Calculated properties

1. Al(CH3)2F adsorbed on Al-terminated Al3Ti(110): rev-vdW-DF2 (remark: some starts fell apart, so it may be short-lived) change in zero-point vibrational energy (ZPVE) upon adsorption 0 eV, net adsorbate charge (Bader partitioning of the electron density) -1.10 e, work function shift on adsorption at 1 adsorbate per 1.4 nm² 0.01 eV, highest harmonic vibrational frequency of the adsorbate 2995 cm⁻¹